[r2SCAN+D3(BJ)] Hf₂ZrS₄Se₂ in #164, neutral Zrᵢ center, 36-atom cell (remark: doubtful): total spin moment per cell = 0.445 μ_B, max. atomic spin moment ms = 0.044 μ_B